First-principles data

HSE06 on r2SCAN geometries predicts that an In atom (neighbours O at 2.05, 2.13, 2.13, 2.15 and 2.20 Å; nearest metal Zn at 2.92 Å; 4.19 Å from the defect) at an O vacancy (charge +1; the missing O was bonded to 2 In, 1 Ga and 1 Zn; nearest metals Ga at 2.1 Å, In at 2.1 Å, Zn at 2.6 Å, In at 2.6 Å and Zn at 3.5 Å) in low-density a-InGaZnO4 (ρ = 4.75 g/cm³) (remark: not checked against measurements; a learned potential made the glass; this method's Ga and In couplings were 30 to 70% too small in two measured radicals; the isotropic part lacks core polarization; this form is never the stable one in HSE06) has an isotropic hyperfine constant A_iso of ¹¹⁵In of 78.9 MHz, a weakest principal hyperfine coupling to the indium-115 nucleus of 78.0 MHz, an intermediate-magnitude principal value of the ¹¹⁵In hyperfine tensor of 78.3 MHz and a principal ¹¹⁵In hyperfine coupling constant of greatest magnitude of 80.3 MHz.
optB88-vdW//rev-vdW-DF2 predicts that the splitting of surface-bound HCl into adsorbed chlorine and hydrogen atoms on Cu(111) (remark: not checked against measurements) has a ΔE of reaction with adsorbates at infinite separation of -1.08 eV.
r2SCAN+rVV10//rev-vdW-DF2 predicts that *CHC + *O → *C2 + *OH on Ru(10-11) (remark: the same calculation in rev-vdW-DF2 missed its lab check) has an Ea relative to separately adsorbed reactants of 1.67 eV.
PBEsol ΔSCF on HSE06 geometries gives an O atom (bonded to 2 Si at 1.61 to 1.62 Å with an angle of 141°; 1.7 Å into the amorphous SiO2 from the Si/SiO2 interface at the channel's lower face) in a stack of film of HfO2 on nitrided-SiO2/Si(001) (remark: atoms' shifts narrowly missed their lab check; one small model of the interface) a ΔBE(O 1s) vs. the interior mean of the a-SiO2 on the channel's top surface of 0.19 eV, an initial-state (IS) core-level shift ΔEIS of O 1s, with the mean binding energy inside the amorphous SiO2 on the channel's top face taken as zero of 0.21 eV and a final-state term of ΔBE(O 1s) vs. avg. BE inside a-SiO2 on the channel's top side of -0.02 eV.
r2SCAN+rVV10 predicts that layered hexagonal phase of GaN with a boron cation fraction of 4.17%, constrained to stay flat (clamped to the wurtzite phase's (0001) plane at +3% biaxial strain, one quasi-random Ga46B2N48 cell) has an average AIM (Bader) charge of Ga of 1.70 e, an average AIM (Bader) charge of B of 2.26 e and an average AIM (Bader) charge of N of -1.72 e.
HISS predicts that a near-interface N-Si2 dangling bond in the Si3N4/Si(001) system (3.5 Å into the amorphous Si3N4 from interface 2, total charge 0, reaction: N• + H2 → N-H + H) (remark: one path at one site in one model; the released atom ends up bonded, not free; not checked against measurements) has an ETS relative to neutral DB + H2(g) of 0.78 eV and a total-energy change from separated reactants to separated products of -0.42 eV.
rev-vdW-DF2//r2SCAN+rVV10 gives the reaction OH(surface) + 1/2 Cl2(g) → Cl(surface) + 1/2 O2(g) + 1/2 H2(g) on hydroxylated rutile SnO2(110), with 4.7 terminal OH and 4.7 bridging OH per nm², after replacing 9.3 OH per nm² by Cl (1.29 nm² cell) (remark: not checked against measurements; sensitive to the slab's thickness) an integral reaction energy at this coverage, averaged from zero coverage of 1.59 eV.
HSE06 on r2SCAN geometries predicts that an O atom (bonded to 2 In, 1 Ga and 1 Zn; 3.43 Å from the defect) at an O vacancy holding one H (charge +1; as H on metal; the missing O was bonded to 1 In, 1 Ga and 1 Zn; nearest metals Ga at 1.7 Å, Zn at 2.1 Å, In at 2.1 Å, In at 3.6 Å and In at 3.8 Å) in amorphous In-Ga-Zn oxide (In:Ga:Zn = 2:1:1) (remark: such values missed their lab check; a learned potential made the glass) has a NQCC C_Q for ¹⁷O of 1.70 MHz.
RPBE//rev-vdW-DF2 gives the reaction Me-amd* + HCOOH* → HMe-amd* + HCOO* on Ir(111) (HMe-amd: N,N'-dimethylacetamidine, Me-amd: N,N'-dimethylacetamidinate) an Ea relative to separately adsorbed reactants of 0.60 eV.
r²SCAN predicts that a Zn atom (neighbours O at 1.81, 1.89 and 1.91 Å; nearest metal In at 2.99 Å; 3.75 Å from the defect) at an O vacancy holding one H (charge 0; as H on metal; the missing O was bonded to 3 In and 1 Zn; nearest metals Zn at 1.9 Å, In at 2.2 Å, In at 2.8 Å, In at 3.4 Å and Zn at 3.8 Å) in amorphous oxide with a metal composition of In:Ga:Zn = 1:1:2 (remark: not checked against measurements; a learned potential made the glass; the isotropic part lacks core polarization; this form is never the stable one in HSE06) has an isotropic ⁶⁷Zn hyperfine coupling constant of -19.5 MHz, a smallest-magnitude principal value of the ⁶⁷Zn hyperfine tensor of -15.7 MHz, a zinc-67 principal hyperfine parameter A of intermediate magnitude of -19.3 MHz and a largest-magnitude principal value of the ⁶⁷Zn hyperfine tensor of -23.5 MHz.
PBEsol + defect scattering theory predicts that off-center Cl on the Al site in Al2Ca (Fd-3m) (remark: not checked against measurements) has a residual resistivity increase per at.% of defects, dilute limit of 18.7 μΩ cm per at.%.
r²SCAN predicts that monoclinic (P21/c) Hf0.5Zr0.5O2 with Ga on 12.5% of the cation sites and compensating vacancies on 3.12% of the O sites (stress-free, one quasi-random Hf14Zr14Ga4O62 cell) (remark: not checked against measurements) has an E − E_Pca2_1 of -49.6 meV per formula unit.